First-principles data

## Ta2O5 (space group Cmmm, no. 65), (010) surface plane, 19.5 Å thick film
r2SCAN+rVV10 results
valence band maximum below the vacuum level: 5.9 eV

## cubic BP, (110) surface plane, 11.3 Å thick film
vdW-DF-C09 results
valence band maximum below the vacuum level: 5.5 eV

## Ga2AlAsSb2 (space group Imm2, no. 44), (100) surface plane, 4.3 Å thick film
PBE results
valence band maximum below the vacuum level: 4.9 eV

## hexagonal K3Sb, (0001) surface plane, 10.7 Å thick film
LDA results
valence band maximum below the vacuum level: 2.6 eV
lab value: K3Sb (phase not stated): ionisation energy 2.6 eV (film, effective photoemission threshold of photocathode)